| Crystal | System | Theory | Remark | Shortest bond from adsorbate C to surface Ru [Å] | C-C bond length within the adsorbate [Å] | C-H bond length within the adsorbate [Å] |
|---|---|---|---|---|---|---|
| CHC* on O-precovered Ru(10$\bar{1}$5), 8.9 O nm⁻² | surface cell area 1.35 nm² | rev-vdW-DF2 | the layer rearranges into a higher form than its reference, and a lower one may exist; the search may have missed a lower arrangement of the layer | 2.03 | 1.39 | 1.10 |